DFT results

r2SCAN+rVV10 with HSE06 band edges gives I4/mmm Ba2SnO4(001) with a P6_3/mmc BN(0001) overlayer a VBM of the film relative to the substrate of -1.44 eV and a CBM of the film relative to the substrate of -0.344 eV.